Simulation summary

We ran DFT-r2SCAN on As1 Be1 Na1 (space group No. 187) and found that its modulus of elasticity in shear is 31 GPa and its Young's modulus E is 77 GPa.
We ran DFT-r2SCAN on Bi2 Eu1 Mg2 (space group No. 164) and found that its modulus of elasticity in shear is 26 GPa and its Young's modulus E is 64 GPa.